Simulation summary

Formula; Case; Theory; Remark; E_diss at 0 K [eV]
gas-phase dissociation Ge(OH)(hfac)⁻ → Ge(hfac)⁻ + OH; hfac: hexafluoroacetylacetonato; ωB97M-V//ωB97X-D3(BJ); "not checked against measurements; a ground state's spin is unsure"; 4.43
gas-phase dissociation RhCp(CO)(SMe2)⁻ → RhCp(CO)⁻ + Me2S; -; ωB97M-V//ωB97X-D3(BJ); not checked against measurements; 0.22
gas-phase dissociation AlH2(OMe)⁻ → AlH2 + OCH3⁻; -; ωB97M-V//ωB97X-D3(BJ); not checked against measurements; 3.50
gas-phase reaction As(SH)2⁻ → As(SH) + SH⁻; -; ωB97M-V//ωB97X-D3(BJ); not checked against measurements; 2.02
gas-phase dissociation SiH3(dmae)⁺ (rearranged) → SiH3⁺ + dmae; dmae: 2-dimethylaminoethoxo; ωB97M-V//ωB97X-D3(BJ); not checked against measurements; 5.10
gas-phase dissociation Zr(vinyl)(OMe)3⁺ → Zr(vinyl)(OMe)2⁺ + OCH3; -; ωB97M-V//ωB97X-D3(BJ); not checked against measurements; 2.60
gas-phase dissociation In(MeCp)Me⁺ → InMe + MeCp⁺; -; ωB97M-V//ωB97X-D3(BJ); "not checked against measurements; a ground state's spin is unsure"; 3.40
the gas-phase dissociation W(NtBu)(NMe2)2⁻ → W(NtBu)(NMe2) + NMe2⁻; -; ωB97M-V//ωB97X-D3(BJ); "not checked against measurements; a ground state's spin is unsure"; 3.91
the gas-phase dissociation Sb(SiH3)3⁺ → Sb(SiH3)2 + SiH3⁺; -; ωB97M-V//ωB97X-D3(BJ); not checked against measurements; 2.70
gas-phase dissociation TiCl3(StBu)⁻ → TiCl2(StBu) + Cl⁻; -; ωB97M-V//ωB97X-D3(BJ); not checked against measurements; 3.02
anion dissociation (SiHCl2I⁻ → SiCl2I + H⁻, gas phase); -; ωB97M-V//ωB97X-D3(BJ); not checked against measurements; 3.95
the gas-phase dissociation SiH2(iPr)⁻ → SiH(iPr)⁻ + H; -; ωB97M-V//ωB97X-D3(BJ); not checked against measurements; 3.34
gas-phase reaction RhBr(CO)3⁻ → Rh(CO)3⁻ + Br; -; ωB97M-V//ωB97X-D3(BJ); not checked against measurements; 2.54
gas-phase dissociation HfF4(OMe2)⁺ (in loosely held pieces) → HfF4⁺ + Me2O; -; ωB97M-V//ωB97X-D3(BJ); not checked against measurements; 4.56
anion dissociation (GaF2(OH)⁻ → GaF(OH) + F⁻, gas phase); -; ωB97M-V//ωB97X-D3(BJ); not checked against measurements; 3.23
gas-phase release of a singly charged bromine cation from AsO2Br⁺ to form AsO2; -; ωB97M-V//ωB97X-D3(BJ); not checked against measurements; 2.44
F loss from TaF3⁺ to give TaF2⁺ in the gas phase; -; ωB97M-V//ωB97X-D3(BJ); not checked against measurements; 6.41
reaction Ru(PF3)4⁺(g) → Ru(PF3)3⁺(g) + PF3(g); -; ωB97M-V//ωB97X-D3(BJ); not checked against measurements; 1.65
gas-phase release of a singly charged bromine cation from CBrI2⁺ to form CI2; -; ωB97M-V//ωB97X-D3(BJ); not checked against measurements; 6.56
the gas-phase dissociation Ru(CO)4(N2)⁺ → Ru(CO)4 + N2⁺; -; ωB97M-V//ωB97X-D3(BJ); "not checked against measurements; far from the other functionals"; 9.15
reaction Cr(CO)3⁺(g) → Cr(CO)2⁺(g) + CO(g); -; ωB97M-V//ωB97X-D3(BJ); not checked against measurements; 0.73
gas-phase release of a singly charged bromine cation from InBr3(CO)⁺ to form InBr2(CO); -; ωB97M-V//ωB97X-D3(BJ); not checked against measurements; 5.07
the gas-phase dissociation InH2Me⁺ → InHMe⁺ + H; -; ωB97M-V//ωB97X-D3(BJ); not checked against measurements; 0.55
the gas-phase dissociation RuCpEt⁻ → RuCp + C2H5⁻; -; ωB97M-V//ωB97X-D3(BJ); not checked against measurements; 3.71